First-principles data

crystal & case & theory & remark & result \\
\hline
bare 4H-SiC(11-20) surface & etch step Cl2(g) → 2 Cl (each on 1 Si) (Cl2 breaking its Cl-Cl bond), 1.07 nm² cell & transition-state theory on HSE06-D3(BJ)//r²SCAN+rVV10 & not checked against measurements; a spin crossing wasn't calculated; the path was followed in a higher electronic state; the saddle may be that of another motion & log10 of the rate constant of crossing the barrier in s⁻¹ (from the adsorbed state, 25 °C) 11.5; log10 of the rate constant of crossing the barrier in s⁻¹ (from the adsorbed state, 250 °C) 11.9; log10 of the rate constant of crossing the barrier in s⁻¹ (from the adsorbed state, 600 °C) 12.1 \\
the reactant complex of the gas-phase protolysis Hf(CH3O)4 + N2H4 → Hf(NH2NH)(CH3O)3 + CH3OH & singlet & ωB97M-V//ωB97X-D3(BJ) & not checked against measurements & enthalpy at 298 K relative to the separated reactants -71.4 kJ/mol \\
clean monoclinic HfO2(-111) surface & surface O atom (bonded to Hf, and to C of the adsorbate; 0.5 Å above the adsorbate-free surface's top heavy atom) beside reacted CF2 (split into CF (on Hf and O) and F (on Hf)), coverage 0.76 per nm² & HSE06 ΔSCF on r²SCAN+rVV10 geometries & its lab check passed, but had no case like this; other products may be lower & core-level O 1s binding energy (from the vacuum level of the adsorbate-free surface, calibrated to one measured line) 538.01 eV; core-level O 1s binding-energy shift (relative to the substrate's own line) 2.53 eV \\
monoclinic ZrO2 & (Sc(Zr) + H(i)) complex, charge -1, spin 1/2, about C1 symmetry, nucleus: Zr with 7 O at 2.04 to 2.29 Å, 3.39 Å from the atom with the most spin & hybrid DFT (HSE06) & hardly checked against measurements for such a metal; this charge is never the stable one; much of the isotropic part may be the PAW potential's error; the isotropic part is numerically unsure by about 3 MHz; the orbital term is left out, and may be large; the isotropic part lacks core polarization & isotropic ⁹¹Zr hyperfine coupling a 10.7 MHz \\
an O vacancy near the interface of HfO2 on Ga-terminated GaAs(001) & 5.7 Å into the amorphous HfO2 from interface 2, the lower cation-terminated (001) face of GaAs against HfO2, at a site bonded to 3 Hf & DFT (r2SCAN) & one site in one model; one charge is only metastable; not converged with the cell's size; the same calculation in HSE06 missed its lab check & transition level above valence band of GaAs (+1/0) 2.65 eV \\
fluorinated bixbyite In2O3(111), with 3.4 F per nm² & ligand transfer F* + SiBr4 → Br* + SiFBr3, which hands Br to a top In atom (originally bonded to 3 O and 3 F), 1.78 nm² cell & r²SCAN+rVV10 & the reagent may bind far more strongly at the surface's O & zero-point correction to the activation barrier (from the adsorbed state) -0.02 eV; zero-point correction to the adsorption energy before reaction 0.03 eV \\
AlN:Se (P6_3mc, N_Se = 6.7×10²⁰ cm⁻³, substitutional on 1.39% of the N sublattice) & periodic array of neutral dopants, at the undoped r2SCAN lattice, site symmetry m, no spin-orbit coupling & DFT (r2SCAN) & not checked against measurements; other states lie between the host-like edges & theoretical change in the band gap on doping (between the host-like band edges) 0.001 eV \\
SrTiO3 in the perovskite structure with 1 Ba and 1 Zr substituting for Sr and Ti, respectively, per 8 f.u. & one quasi-random cell, stress-free, space group R3, pseudocubic axes a ≤ b ≤ c & DFT-PBEsol & the same calculation in PBEsol on the r2SCAN+rVV10 structure missed its lab check & optical permittivity along a 5.78; optical permittivity along b 5.78; optical permittivity along c 5.78 \\
ZB InP & (P(In) + V(In)) complex, charge 0, spin 1/2, about Cs symmetry, nucleus: P with 4 In at 2.56 to 2.57 Å, 4.06 Å from the atom with the most spin & DD-PBE0 on HSE06 geometries & a lower, rearranged state exists; the isotropic part lacks core polarization & isotropic ³¹P hyperfine coupling a 25.9 MHz; axial ³¹P hyperfine coupling b (A∥ = a + 2b) 15.4 MHz \\
transition state for conversion of Sn(CH3)4 and HBr into Sn(CH3)3Br and CH4 by homogeneous vapor-phase protonolysis & singlet path & ωB97X-D3(BJ) & - & magnitude of the imaginary frequency 1062 cm-1; total Hirshfeld charge on the first reactant's atoms 0.28 e \\
the transition state of the gas-phase abstraction Ru(CH3)Cp(CO)2 + NH2 → Ru(CH2)Cp(CO)2 + NH3 & doublet path & ωB97X-D3(BJ) & - & C-H distance (breaking bond) 1.27 Å; C-H Mayer bond order (breaking bond) 0.61; N-H distance (forming bond) 1.34 Å; N-H Mayer bond order (forming bond) 0.47 \\
O vacancy in the vicinity of the a-SiO2/a-La2O3 interface & 1.5 Å into the amorphous La2O3 from interface 2, at a site bonded to 4 La & hybrid DFT (HSE06) & one site in one model; shallow levels aren't counted; the defect moves or rebonds away from this site; a nearby site is lower; a lower state of another sort isn't counted; a lower structure may be missing & stable charge with the Fermi level at the VBM of amorphous La2O3 2 e; stable charge with the Fermi level at the CBM of amorphous La2O3 -1 e \\